| Formula | Symmetry | Functional | Result |
|---|---|---|---|
| monoclinic KReF5 | C2/c | r2SCAN | average Bader volume of K 20.0 Å3; average Bader volume of Re 11.9 Å3; average Bader volume of F 16.6 Å3 |
| monoclinic Na(H3PO4)(HSO4) | P21 | r²SCAN+rVV10 | average Bader volume of Na 8.2 Å3; average Bader volume of H 1.3 Å3; average Bader volume of P 2.8 Å3; average Bader volume of S 3.6 Å3; average Bader volume of O 16.6 Å3 |
| LaThTaN4 | I4mm | r2SCAN | average Bader volume of La 19.0 Å3; average Bader volume of Th 18.9 Å3; average Bader volume of Ta 9.3 Å3; average Bader volume of N 13.9 Å3 |
| cubic ScRuZn4 | F-43m | r2SCAN | average Bader volume of Sc 10.7 Å3; average Bader volume of Ru 21.0 Å3; average Bader volume of Zn 13.6 Å3 |
| tetragonal Ca3SnS4 | P4/mmm | r2SCAN | average Bader volume of Ca 13.5 Å3; average Bader volume of Sn 21.8 Å3; average Bader volume of S 31.6 Å3 |
| trigonal ScInTeO6 | P-31c | r2SCAN | average Bader volume of Sc 8.3 Å3; average Bader volume of In 12.0 Å3; average Bader volume of Te 8.4 Å3; average Bader volume of O 13.3 Å3 |
| tetragonal Ti5NiZn4 | P4/mmm | r2SCAN | average Bader volume of Ti 11.8 Å3; average Bader volume of Ni 16.9 Å3; average Bader volume of Zn 18.4 Å3 |
| monoclinic Rb2BaUSe4 | P2/m | r²SCAN+rVV10 | average Bader volume of Rb 30.0 Å3; average Bader volume of Ba 27.7 Å3; average Bader volume of U 21.9 Å3; average Bader volume of Se 41.3 Å3 |
| orthorhombic La3UO7 | Cmcm | r²SCAN+U | average Bader volume of La 18.8 Å3; average Bader volume of U 15.9 Å3; average Bader volume of O 15.2 Å3 |
| MgPtAg2 | P4/mmm | r2SCAN | average Bader volume of Mg 5.6 Å3; average Bader volume of Pt 23.6 Å3; average Bader volume of Ag 18.1 Å3 |
| orthorhombic SrSc4S6 | Cmcm | r2SCAN | average Bader volume of Sr 17.7 Å3; average Bader volume of Sc 10.6 Å3; average Bader volume of S 27.1 Å3 |
| orthorhombic Li4CaYb2As2P2 | Immm | r2SCAN | average Bader volume of Li 3.4 Å3; average Bader volume of Ca 14.3 Å3; average Bader volume of Yb 16.9 Å3; average Bader volume of As 38.4 Å3; average Bader volume of P 30.5 Å3 |
| monoclinic HgZn2TeO6 | C2/c | r2SCAN | average Bader volume of Hg 21.7 Å3; average Bader volume of Zn 11.7 Å3; average Bader volume of Te 8.6 Å3; average Bader volume of O 14.4 Å3 |
| C6H14ClGdN10O7 | P-1 | r²SCAN+rVV10 | average Bader volume of Gd 13.8 Å3; average Bader volume of C 6.0 Å3; average Bader volume of O 16.0 Å3; average Bader volume of N 13.3 Å3; average Bader volume of H 3.4 Å3; average Bader volume of Cl 33.0 Å3 |
| Tl3CeSe3 | P21/m | r²SCAN+rVV10 | average Bader volume of Tl 35.9 Å3; average Bader volume of Ce 21.2 Å3; average Bader volume of Se 33.1 Å3 |
| KHC3O2 | P21/c | r2SCAN | average Bader volume of K 20.0 Å3; average Bader volume of H 6.8 Å3; average Bader volume of C 8.8 Å3; average Bader volume of O 17.7 Å3 |
| cubic Fe2IrSi | F-43m | r2SCAN | average Bader volume of Fe 10.0 Å3; average Bader volume of Ir 18.4 Å3; average Bader volume of Si 10.3 Å3 |
| orthorhombic Lu3TaO7 | Cmcm | r2SCAN | average Bader volume of Lu 12.0 Å3; average Bader volume of Ta 8.6 Å3; average Bader volume of O 13.3 Å3 |
| trigonal LaAu2ZnAl2 | P-3m1 | r2SCAN | average Bader volume of La 23.0 Å3; average Bader volume of Au 31.4 Å3; average Bader volume of Zn 14.7 Å3; average Bader volume of Al 10.2 Å3 |
| trigonal Sr3Al3Ge2SbO14 | P321 | r2SCAN | average Bader volume of Sr 17.1 Å3; average Bader volume of Al 3.5 Å3; average Bader volume of Ge 8.0 Å3; average Bader volume of Sb 8.7 Å3; average Bader volume of O 15.4 Å3 |
| monoclinic Sc2Ti4Al3N3 | C2/c | r2SCAN | average Bader volume of Sc 11.0 Å3; average Bader volume of Ti 10.3 Å3; average Bader volume of Al 22.7 Å3; average Bader volume of N 12.2 Å3 |
| Pd8GeTe2 | C2/m | r2SCAN | average Bader volume of Pd 16.6 Å3; average Bader volume of Ge 13.0 Å3; average Bader volume of Te 19.2 Å3 |
| trigonal ordered Ba0.5Ca0.5AuGe | P-3m1 | r2SCAN | average Bader volume of Ba 28.0 Å3; average Bader volume of Ca 12.6 Å3; average Bader volume of Au 28.4 Å3; average Bader volume of Ge 23.9 Å3 |
| Sc2Co5P3 | Cmc21 | r2SCAN | average Bader volume of Sc 9.5 Å3; average Bader volume of Co 11.7 Å3; average Bader volume of P 15.2 Å3 |